Simulation summary

* YTaAs (space group I4/mmm): r2SCAN+SOC V/N 20 Å³ per atom